DFT results

The H-vacancy pair (H_{i}–V_{As}) in gallium monoarsenide (GaAs) (charge +1, spin 1/2, about Cs symmetry, nucleus: As with 4 Ga at 2.44 to 2.48 Å, 2.48 Å from the atom with the most spin, mean of 2 alike) was studied in HSE06 (remark: this charge is never the stable one; the isotropic part lacks core polarization; in a test radical the isotropic part was over 25% off the all-electron value), where its ⁷⁵As A-tensor principal value closest to zero equals 55.1 MHz, its intermediate-magnitude principal value of the ⁷⁵As hyperfine tensor equals 59.0 MHz and its ⁷⁵As principal hyperfine coupling constant of largest magnitude equals 91.7 MHz.